With LDA, we obtain for ZrZn (Pnma) a density of states within about 0.2 eV of the Fermi energy of 0.628 states/eV per atom.